Calculated properties

DFT (r2SCAN) run on Mo2GeSi3 in Amm2, +0.8% uniaxial strain along [100] finished: longest distance from Mo to its first shell of neighbours = 2.703 Å, mean transverse strain = -0.104 %
DFT-PBE run on orthorhombic Ti3MoN2 (titanium molybdenum nitride) in Imm2, ε_biax = -2% in the (001) plane finished: longest distance from Mo to its first shell of neighbours = 2.079 Å, strain normal to the (001) plane = 1.629 %
DFT-PBE run on HfMo3N4 in C2/m, +1.2% uniaxial strain along [100] finished: longest distance from Mo to its first shell of neighbours = 2.246 Å, mean transverse strain = -0.321 %
DFT-PBEsol run on TiMo in Cmmm finished: longest distance from Mo to its first shell of neighbours = 3.141 Å